r2SCAN+rVV10 run on bare (111) face of copper, reaction HfCpCl3 → Hf(C5H5)Cl2* + Cl* (HfCpCl3 = trichloro(cyclopentadienyl)hafnium), slab cell with a surface area of 0.88 nm² finished: QTAIM charge of the reacting Cu atom at the transition state = -0.01 e, QTAIM charge of the reacting Hf atom at the transition state = 2.12 e, QTAIM charge of the reacting Cl atom at the transition state = -0.61 e